DFT results

the gas-phase reaction SnH3(OtBu) → SnH2(OtBu) + H
functional: r2SCAN-D4//PBE0-D3(BJ)
bond dissociation enthalpy (BDE) at 298 K: 294.0 kJ mol⁻¹

Ag_4/H:Si(100)-(2×1), each dimer atom singly H-capped
functional: r2SCAN+rVV10
remark: this method missed its lab check; reactions weren't searched for, so a lower one may exist
energy of the surface-bond-breaking configuration relative to the lowest-energy intact configuration: -0.49 eV

N_O in amorphous In-Ga oxide (In:Ga = 2:1), O site with Ga–O = 1.81 Å and In–O = 2.14, 2.28 Å before defect formation
functional: HSE06 (relaxed in HSE06)
remark: a learned potential made the glass; not checked against measurements, and a related check on crystals missed; the RPA puts such levels lower in energy; one site in one model
(+/-) charge transition level below the CBM: 0.65 eV

bcc niobium, migration of the W_Nb–Va_Nb pair, path: the lowest for long-range travel
functional: RPBE
remark: an unconfirmed saddle
activation barrier for hopping: 1.29 eV

rutile titanium dioxide, Ga atom occupying a Ti lattice site, charge 0, spin 1/2, about C1 symmetry, nucleus: O with 3 Ti at 1.92 to 2.04 Å, 2.74 Å from the atom with the most spin, mean of 2 alike
functional: HSE06
isotropic hyperfine parameter a for ¹⁷O: -3.26 MHz
oxygen-17 anisotropic hyperfine constant b, defined by A∥ = a + 2b: -3.59 MHz
¹⁷O CQ: 1.77 MHz
quadrupole asymmetry parameter: 0.71
spin density integrated over the atom's Voronoi cell: 0.019 electrons
atomic s spin population ρs (PAW sphere): 0.001 electrons

H interstitial in amorphous In-Ga-Zn-O (In:Ga:Zn = 5:1:6), charge state +1, H forms a hydroxyl on an O with two Zn neighbours (2.06, 2.11 Å) and one In (2.25 Å), nearest other O 1.63 Å from H
functional: r2SCAN
remark: a learned potential made the glass; this method's wavenumbers just missed their lab check
harmonic wavenumber of the O–H stretching mode: 2999 cm⁻¹
length of the O–H bond: 1.001 angstrom
Bader net charge on hydrogen: 0.61 e

Cl in place of one Ru atom 2.1 Å below the Al/Ru-terminated RuAl(110) surface
functional: BEEF-vdW on rescaled rev-vdW-DF2 geometries
remark: the same calculation in rev-vdW-DF2 missed its lab check on pure metals
formation energy of substitutional Cl on the Ru site relative to HCl(g) − 1/2 H₂(g) and Ru(s): 3.39 eV
E_segr from a like site at 4.2 Å depth to this site (negative if exothermic): -0.21 eV

reaction 3 Ir(C2H4)2Cp(g) + 5 SiH3N(CH3)2(g) → Ir3Si5(s) + 3 CpH(g) + 17/2 C2H4(g) + 5 HCN(g) + 27/2 H2(g)
functional: r2SCAN+rVV10//rev-vdW-DF2
remark: this method missed its lab check, putting depositions too far uphill
electronic energy of reaction: 9.21 eV
reaction free energy ΔG(T = 200 °C, pi = 1 bar for each gas): -7.36 eV
reaction free energy ΔG(T = 300 °C, pi = 1 bar for each gas): -10.29 eV
reaction free energy ΔG(T = 400 °C, pi = 1 bar for each gas): -13.22 eV

NCHCHN/NiAl(110) with mixed Al/Ni termination
functional: r2SCAN+rVV10//rev-vdW-DF2
remark: the same calculation in rev-vdW-DF2 missed its lab check
energy of formation from NH₃(g), CH₄(g) and H₂(g): 3.17 eV

As in place of Si at the WSi₂(110) (tetragonal) / TiN(111) (Ti-terminated) coincidence interface, interfacial solute density of one atom per 0.71 nm², 4:9 surface cells in coincidence at 0.2°, TiN side strained by 1.2% and 0.4%
functional: r2SCAN
remark: not checked against measurements; an idealized interface, with no sites tried inside the TiN
E_seg,min (from a substitutional site in bulk WSi₂, negative if bound): -0.65 eV

bare α-Al2O3(0001), reaction Al(acac)* + Hacac(g) → Al(acac)2* + H* (on O) at a top Al atom (originally bonded to 3 O), 1.37 nm² cell
functional: ωB97M-V//r2SCAN+rVV10
remark: not checked against measurements; a state may be metastable; crowded by its periodic images
energy change on ligand uptake: -2.66 eV

C in place of Si at the MoSi₂(110) (tetragonal) / TiN(111) (Ti-terminated) coincidence interface, minimum-energy site, areal solute density 1/0.71 nm⁻², commensurate 4:9 surface cells, θ = 0.1°, ε(TiN) = 0.9%, 0.6%
functional: r2SCAN
remark: an idealized interface, with no sites tried inside the TiN
minimum C-Si distance from the solute: 1.89 angstrom
minimum C-Ti distance from the solute: 2.17 angstrom
minimum C-Mo distance from the solute: 2.38 angstrom
Bader charge on the C solute atom: -1.97 e
V_Vor(C solute): 12.4 Å³

diamond-cubic germanium, substitutional vanadium atom
functional: r2SCAN
no. of unpaired electrons for defect charge -1: 2
V local moment for q = -1 (PAW sphere): 1.96 Bohr magnetons

a single Cu adatom on Ru(0001) with W in a quarter of its top layer
functional: transition-state theory on PBEsol with r2SCAN+rVV10's prefactor
remark: not checked against measurements; the added element's arrangement is assumed
jump rate per path along the easiest diffusion direction at 25 °C: 3.5e+09 s⁻¹
jump rate per path along the easiest diffusion direction at 100 °C: 1.2e+10 s⁻¹
jump rate per path along the easiest diffusion direction at 250 °C: 5.3e+10 s⁻¹

neutral Be atom interacting with a neutral In atom in vacuum, lowest-lying state found, classical elastic scattering, repulsive part of the interaction, In initially at rest, vs. Be lab kinetic energy
functional: scalar-relativistic r2SCAN
remark: not checked against measurements
cross-section for nuclear stopping at an energy of 108 eV: 35.2 eV Å²
cross-section for nuclear stopping at an energy of 324 eV: 58.1 eV Å²
cross-section for nuclear stopping at an energy of 1078 eV: 84.3 eV Å²
cross-section for nuclear stopping at an energy of 3235 eV: 105 eV Å²

the gas-phase reaction MgI → Mg + I
functional: CCSD(T)//PBE0-D3(BJ)
remark: not checked against measurements
bond dissociation enthalpy (BDE) at 298 K: 177.9 kJ mol⁻¹

Sc-terminated ScSi(010) with one Sc atom in the surface plane replaced by O, axes c < a < b, O relaxes off the site
functional: rev-vdW-DF2
remark: run without spin, though it may be magnetic; metastable, as the impurity lies lower away from the site
O height above the topmost atoms of the clean surface: -0.27 angstrom
off-site displacement of O: 1.85 angstrom
shortest O–Si distance: 1.71 angstrom
shortest O–Sc distance: 2.01 angstrom
net charge on oxygen (Bader partitioning): -1.47 e
Δr_max (host atoms): 0.26 angstrom

gas-phase reaction BCl2(acac) → BCl(acac) + Cl, acac: acetylacetonato
functional: a collision-limit estimate on ωB97M(2)//PBE0-D3(BJ)
remark: not checked against measurements
common logarithm of an upper bound on the high-pressure-limit rate constant in s⁻¹ at 200 °C: -19.5
common logarithm of an upper bound on the high-pressure-limit rate constant in s⁻¹ at 300 °C: -13.1
common logarithm of an upper bound on the high-pressure-limit rate constant in s⁻¹ at 400 °C: -8.6

CsCl-type OsZr, r2SCAN-relaxed structure
functional: r2SCAN
specific Sharvin conductance, (001) plane: 0.370 ×10¹⁵ S/m²
specific Sharvin conductance, (110) plane: 0.380 ×10¹⁵ S/m²
specific Sharvin conductance, (111) plane: 0.386 ×10¹⁵ S/m²

β-silicon carbide, Mg atom occupying a Si lattice site, lowest-energy configuration for each charge state
functional: HSE06
remark: not checked against measurements
diagonal component of the isotropic elastic dipole tensor, P11 = P22 = P33 (charge state -2, EF at VBM, positive for lattice expansion): 11.9 eV

Cl_i in low-density a-InGaZnO₄ (ρ = 5.24 g/cm³), charge -1, as a chloride ion, with Cl bonded to Zn at 2.31 Å, Zn at 2.36 Å
functional: r2SCAN
remark: a learned potential made the glass
highest harmonic wavenumber of the defect with the host atoms frozen: 264 cm⁻¹
Bader charge on that Cl atom: -0.66 e

nitrogen substituting for oxygen in amorphous indium gallium zinc oxide (In:Ga:Zn = 5:1:3), fourfold O site in the pristine host, with Zn at 2.10 Å and In at 2.10, 2.12 and 2.33 Å
functional: HISS
remark: a learned potential made the glass; not checked against measurements, and a related check on crystals missed; one site in one model
(+/-) charge transition level below the CBM: 1.42 eV
(+/-) charge transition level above the VBM: 1.75 eV

(375)-oriented cobalt disilicide surface, CaF₂ structure, non-reconstructed, cut off-axis from (111), complete Si–Co–Si sandwich atop each terrace, step-edge termination of minimum PBEsol energy midway between the Si-rich and Co-rich limits, fewest neighbors on Si (5), 1 more Si per edge repeat than bulk and terraces account for
functional: LDA on rescaled PBEsol geometries
remark: not checked against measurements
surface energy (chemical potentials midway between the pure elements' limits): 2.09 J/m2

chlorinated monoclinic HfO2(-111), with 9.2 Cl per nm², reaction Hf* + 4 Cl* + pyridine(g) → Hf vacancy + HfCl4(py)(g) (py = pyridine) at a top Hf atom (originally bonded to 4 O and 3 Cl), 1.31 nm² cell
functional: r2SCAN+rVV10
remark: not checked against measurements; includes the strain of a crowded layer; may include a rearrangement of the surface
overall reaction energy per atom removed: 0.47 eV

gaseous Ta(N(CH3)2)F4
functional: ωB97X-D3(BJ)
magnitude of the dipole moment: 4.15 D

the aqueous cleavage of the Ge-O bond of GeCl2(OH)-OGeH3 (a cluster model of GeO2) by OH⁻, 3 further explicit waters, etchant at 1 mol/L, associative path
functional: PBE0-D3(BJ)/SMD//B3LYP-D4
remark: this method missed its lab check
maximum Gibbs energy rise from the reactants or any minimum to a later transition state at 25 °C: 55.3 kJ mol⁻¹
log10(k_Eyring/s⁻¹) per bond at 25 °C with 1 mol/L etchant: 3.1

bare W(110), reaction Si(nPr)(OMe)3 → Si(nPr)(OMe)2* + OMe* (Si(nPr)(OMe)3 = trimethoxy(propyl)silane), 1.13 nm² cell
functional: RPBE//r2SCAN+rVV10
remark: r2SCAN+rVV10 missed its lab check on barriers; the adsorbed molecule has a nearly broken bond
transition-state energy relative to the adsorbed state: 0.07 eV

SiO₂ on the polar planes of SiC (4H polytype, model 4), C atom (bonded to 1 C at 1.65 Å and 3 Si at 1.89 to 1.94 Å; 1.1 Å from the defect's centre; 1.3 Å into the 4H-SiC from the interface at the Si face (0001) of 4H-SiC) at a regular C-C bond with added H (charge +1; 0.2 Å into the 4H-SiC from the interface at the Si face (0001) of 4H-SiC) in a stack
functional: PBEsol ΔSCF on HSE06 geometries
remark: atoms' shifts narrowly missed their lab check; one small model of the interface; the passivant doesn't stay bonded at the defect
ΔEB(C 1s) relative to the same atom in the defect-free system: 0.60 eV
initial-state C 1s binding energy shift relative to the same atom in the defect-free structure: 0.63 eV
final-state component of the C 1s CLS vs. the same atom in the defect-free cell: -0.03 eV

gaseous TaH2
functional: PBE0-D3(BJ)
permanent electric dipole moment: 1.83 D
highest occupied molecular orbital (HOMO) energy: -5.29 eV
calculated E_LUMO − E_HOMO: 2.80 eV
zero-point vibrational correction: 25.4 kJ mol⁻¹
standard-state entropy at 298 K: 246 J/(mol K)
strongest infrared absorption peak, harmonic wavenumber: 1794 cm⁻¹

gas-phase dissociation Ir(hfac) → Ir + hfac, hfac: hexafluoroacetylacetonato
functional: r2SCAN-D4//ωB97X-D3(BJ)
remark: not checked against measurements; includes a large, rough spin-orbit shift
bond dissociation energy at 0 K: 3.75 eV

Si-Si scission by OH⁻(aq) (Si model cluster: Si(SiH₃)₂(OH)-SiH₃), 1 further explicit water, etchant at 1 mol/L, associative path
functional: ωB97M-V/C-PCM//B3LYP-D4
remark: this method missed its lab check; with so few waters the separated reactants lie too high, so the etchant seems too reactive
maximum Gibbs energy rise from the reactants or any minimum to a later transition state at 25 °C: 55.9 kJ mol⁻¹
log10(k_Eyring/s⁻¹) per bond at 25 °C with 1 mol/L etchant: 3.0

hexagonal titanium aluminum carbide Ti₂AlC in P6₃/mmc, H hopping between interstitial positions
functional: r2SCAN+rVV10 on rescaled r2SCAN geometries
remark: not checked against measurements
activation barrier for 3D migration neglecting zero-point vibrational energy: 1.99 eV
migration energy Em for three-dimensional diffusion including r2SCAN ZPE: 2.04 eV